Calculated properties

According to DFT-r2SCAN, V5TaCN5 (No. 156) has a density of states within about 0.4 eV of the Fermi level of 0.706 states/eV per atom.
At the r2SCAN+rVV10 level, Mo3WSeTe7 (No. 6) (+1.6% biaxial strain in the (001) plane) shows a density of states within about 0.4 eV of the Fermi level of 0.318 states/eV per atom.
According to DFT-PBE, MoW3Ta2N6 (No. 156) (+2% biaxial strain in the (11-20) plane) has a density of states within about 0.4 eV of the Fermi level of 0.632 states/eV per atom, an energy relative to the unstrained cell of 11.48 meV/atom and a mean in-plane stress, positive in tension of 7.927 GPa.
According to DFT-PBE, NiHfSi4 (No. 13) has a density of states within about 0.4 eV of the Fermi level of 0.314 states/eV per atom.
At the DFT-PBEsol level, cobalt chromite (No. 227) (remark: doubtful: a missing or small moment may come from starting with too little spin, or none) shows a density of states within about 0.4 eV of the Fermi level of 1.108 states/eV per atom.
According to revPBE, Sn6AgCuAu4 (No. 156) has a density of states within about 0.4 eV of the Fermi level of 0.333 states/eV per atom.
At the r2SCAN+rVV10 level, Mo3TaS7Te (No. 8) (-1% biaxial strain in the (100) plane) (remark: doubtful) shows a density of states within about 0.4 eV of the Fermi level of 0.245 states/eV per atom.
At the r2SCAN+rVV10 level, Sn4Ge7Si (No. 156) (-1.6% biaxial strain in the (0001) plane) shows a density of states within about 0.4 eV of the Fermi level of 0.115 states/eV per atom.
According to rev-vdW-DF2, Sn3WSe8 (No. 164) has a density of states within about 0.4 eV of the Fermi level of 0.290 states/eV per atom.
According to rev-vdW-DF2, VMo3S7Se (No. 156) (-1% biaxial strain in the (0001) plane) has a density of states within about 0.4 eV of the Fermi level of 0.194 states/eV per atom, a spin polarisation near the Fermi level of -11.95 %, a largest spin moment on one atom of 0.636 μB, an energy relative to the unstrained cell of 3.030 meV/atom and a mean in-plane stress, positive in tension of -2.611 GPa.
According to WC, Sb3Al3P5As (Pmm2) (on the lattice of Ga3Al3P5As) has a density of states within about 0.4 eV of the Fermi level of 0.311 states/eV per atom.
At the DFT-r2SCAN level, Al8Co2MgCa (No. 65) (+1% biaxial strain in the (001) plane) shows a density of states within about 0.4 eV of the Fermi level of 0.256 states/eV per atom.
At the DFT-PBE level, tetragonal dimanganese antimonide (+3% uniaxial strain along [001]) shows a density of states within about 0.4 eV of the Fermi level of 0.831 states/eV per atom, a largest spin moment on one atom of 3.215 μB and a uniaxial stress, positive in tension of 2.979 GPa. Experimentally, unstrained Mn2Sb (P4/nmm) has an ordered moment of 3.9 μB (for Mn, site II, neutron diffraction).
At the DFT-PBEsol level, ReMo3S8 (No. 187) shows a density of states within about 0.4 eV of the Fermi level of 0.256 states/eV per atom.
According to DFT-r2SCAN, Co2Mn (No. 164) has a density of states within about 0.4 eV of the Fermi level of 1.519 states/eV per atom.
According to DFT-r2SCAN, As3Al3N4Sb2 (No. 156) has a density of states within about 0.4 eV of the Fermi level of 0.360 states/eV per atom.
At the DFT-PBE level, PtCo4Si10 (No. 12) shows a density of states within about 0.4 eV of the Fermi level of 0.309 states/eV per atom.
At the DFT (LDA) level, Cu6SbAsS8 (Pm) shows a density of states within about 0.4 eV of the Fermi level of 0.312 states/eV per atom.
At the DFT-PBEsol level, TiCa3CAs2 (No. 187) shows a density of states within about 0.4 eV of the Fermi level of 0.629 states/eV per atom and a largest spin moment on one atom of 0.593 μB.
According to rev-vdW-DF2, Al3Nb3C5 (No. 194) has a density of states within about 0.4 eV of the Fermi level of 0.302 states/eV per atom.
According to DFT-r2SCAN, Ti2TaBa3O9 (No. 123) (+1.12% shear strain between [100] and [001]) (remark: doubtful) has a density of states within about 0.4 eV of the Fermi level of 0.193 states/eV per atom.
At the DFT-r2SCAN level, Fe (I4/mmm) (+1.6% biaxial strain in the (001) plane) shows a density of states within about 0.4 eV of the Fermi level of 1.141 states/eV per atom, a largest spin moment on one atom of 2.495 μB, an energy relative to the unstrained cell of 5.397 meV/atom and a mean in-plane stress, positive in tension of 4.548 GPa. Measurements on unstrained Fe (fcc, Fm-3m) find an ordered moment of 0.7 μB (for Fe, metastable fcc phase).
According to DFT-PBEsol, TiSn3S4Te4 (C2/m) (+1.8% shear strain between [100] and [010]) has a density of states within about 0.4 eV of the Fermi level of 0.398 states/eV per atom, an energy relative to the unstrained cell of 0.590 meV/atom and a shear stress of 0.388 GPa.
At the WC level, Cd6S5Se (No. 164) (remark: doubtful) shows a density of states within about 0.4 eV of the Fermi level of 0.098 states/eV per atom.
At the DFT-PBEsol level, Rh6ScC2Se2 (No. 6) (+1% biaxial strain in the (010) plane) shows a density of states within about 0.4 eV of the Fermi level of 0.608 states/eV per atom, an energy relative to the unstrained cell of 1.045 meV/atom and a mean in-plane stress, positive in tension of 1.448 GPa.
According to WC, NbSiC2 (P3m1) has a density of states within about 0.4 eV of the Fermi level of 0.324 states/eV per atom.
According to DFT-PBEsol, FeCo (No. 166) has a density of states within about 0.4 eV of the Fermi level of 1.374 states/eV per atom and a largest spin moment on one atom of 1.497 μB. In the lab, FeCo (Pm-3m) shows an ordered moment of 2.9 μB (for Fe).
At the DFT-r2SCAN level, NbHf5CN5 (No. 156) (at 16 GPa) shows a density of states within about 0.4 eV of the Fermi level of 0.274 states/eV per atom.
According to DFT-PBEsol, HfZrVN3 (P-3m1) (P-3m1 order with 33% unlike pairs) has a density of states within about 0.4 eV of the Fermi level of 0.528 states/eV per atom.
At the TPSS level, Hf2Sb2TeSe (P21/m) (at 3 GPa) shows a density of states within about 0.4 eV of the Fermi level of 0.443 states/eV per atom.
According to DFT-PBE, SnHfO2 (No. 150) has a density of states within about 0.4 eV of the Fermi level of 0.410 states/eV per atom.
At the DFT (LDA) level, Ni3FeLi2O8 (No. 166) shows a density of states within about 0.4 eV of the Fermi level of 0.480 states/eV per atom, a spin polarisation near the Fermi level of -52.32 % and a largest spin moment on one atom of 1.122 μB.